We ran r²SCAN on F at an interstitial site of the Σ5 (310)[001] symmetrical tilt boundary in CsCl-structured RuAl (one solute atom per 0.84 nm²) (remark: not checked against measurements) and found that its ΔE_seg for the preferred segregation site, vs an interstitial site in bulk RuAl (<0 = bound) is -2.64 eV.
When interstitial H at the metastable form of the coincidence interface of RuAl(110) with O-terminated α-quartz SiO2(0001) (one solute atom per 1.26 nm², matched at 10:6 surface cells, rotated by 0°, SiO2 strained by 1.1% and -1%) is calculated with r²SCAN (remark: not checked against measurements; an idealized interface, with no sites tried inside the SiO2; the partner has distorted; the clean interface may be only metastable; may not be fully relaxed; the host has moments that may be an artifact; the interface was relaxed in a higher electronic state), the ΔE_seg for the preferred segregation site, vs an interstitial site in bulk RuAl (<0 = bound) is -1.17 eV.